[rev-vdW-DF2] bare monoclinic WO3(001), ordered monolayer of the thiol C6H5F9S (R-SH → RS* + H*, R = 1H,1H,2H,2H-perfluorohexyl, H* on a surface anion), 1.84 molecules per nm², 1 per cell (remark: this kind of calculation missed its lab check; such tilts were far too large; protons moved, so the layer isn't quite the equation's product): angle between the chain axis and the surface normal = 69 deg
[rev-vdW-DF2] bare W(110), ordered monolayer of the alkyne C12H5F17 (R-C≡CH → RCC* + ½ H2, R = 1H,1H,2H,2H-perfluorodecyl), 2.36 molecules per nm², 1 per cell (remark: this kind of calculation missed its lab check; such tilts were far too large): angle between the chain axis and the surface normal = 52 deg
[rev-vdW-DF2] pristine Ru(0001), ordered monolayer of the thiol C11H24OS (R-SH → RS* + ½ H2, R = 11-hydroxyundecyl), coverage 3.97 molecules nm⁻², 1 per surface cell (remark: this kind of calculation missed its lab check; such tilts were far too large): angle between the chain axis and the surface normal = 47 deg
[rev-vdW-DF2] pristine Mo(110), ordered monolayer of the alcohol C18H38O (R-OH → RO* + ½ H2, R = octadecyl), coverage 3.58 molecules nm⁻², 1 per surface cell (remark: this kind of calculation missed its lab check; such tilts were far too large): angle between the chain axis and the surface normal = 52 deg
[rev-vdW-DF2] bare (0001) surface of α-Al2O3, ordered monolayer of the thiol C6H5F9S (R-SH → RS* + H*, R = 1H,1H,2H,2H-perfluorohexyl, H* on a surface anion), coverage 2.56 molecules nm⁻², 1 per surface cell (remark: this kind of calculation missed its lab check; such tilts were far too large): angle between the chain axis and the surface normal = 58 deg
[rev-vdW-DF2] bare (111) surface of Cu2O, ordered monolayer of the thiol C10H5F17S (R-SH → RS* + H*, R = 1H,1H,2H,2H-perfluorodecyl, H* on a surface anion), coverage 3.23 molecules nm⁻², 1 per surface cell (remark: this kind of calculation missed its lab check; such tilts were far too large; a non-stoichiometric surface may be more stable; includes a rearrangement of the surface): angle between the chain axis and the surface normal = 39 deg
[rev-vdW-DF2] pristine Ag(111), ordered monolayer of the carboxylic acid C13H26O2 (R-COOH → RCOO* + ½ H2, R = dodecyl), coverage 4.63 molecules nm⁻², 1 per surface cell (remark: this kind of calculation missed its lab check; such tilts were far too large): angle between the chain axis and the surface normal = 37 deg
[rev-vdW-DF2] bare m-HfO2(-111) surface, ordered monolayer of the thiol C11H25NS (R-SH → RS* + H*, R = 11-aminoundecyl, H* on a surface anion), coverage 2.29 molecules nm⁻², 1 per surface cell (remark: this kind of calculation missed its lab check; such tilts were far too large): angle between the chain axis and the surface normal = 67 deg
[rev-vdW-DF2] pristine Cu(100), ordered monolayer of the phosphonic acid C12H27O3P (R-PO(OH)2 → RPO3* + H2, R = dodecyl), coverage 3.94 molecules nm⁻², 1 per surface cell (remark: this kind of calculation missed its lab check; such tilts were far too large): angle between the chain axis and the surface normal = 43 deg